First-principles data

Within LAK on r2SCAN geometries, a Zn atom (neighbours O at 1.90, 2.00, 2.02 and 2.11 Å; H at 1.78 Å; nearest metal Ga at 2.83 Å; 1.78 Å from the defect) at interstitial H (charge 0; as H on metal; nearest metals Zn at 1.8 Å, Zn at 1.8 Å, Zn at 2.5 Å, Zn at 2.6 Å and Ga at 2.8 Å) in low-density amorphous structure of InGaZnO4 at 5.53 grams per cubic centimetre (remark: a learned potential made the glass; the structure isn't a minimum in HSE06; this form is never the stable one in HSE06) is found to have a net s spin on the atom (in its PAW sphere) of -0.013 electrons, a net p spin on the atom (in its PAW sphere) of -0.007 electrons and a net d spin on the atom (in its PAW sphere) of 0.088 electrons.